crystal & symmetry & case & functional & remark & net spin on all the C atoms [electrons] & net spin on all the F atoms [electrons] & net spin on all the Ga atoms [electrons] & net spin on all the Si atoms [electrons] \\
\hline
4H-SiC & P6$_{3}$mc & F$_\text{i}$-Ga$_\text{Si}$ complex, 4H polytype, q = -1, S = 1/2, hexagonal Si site, near-C1 symmetry & DD-PBE0 on HSE06 geometries & this charge is never the stable one & 0.84 & 0.06 & 0.04 & 0.05 \\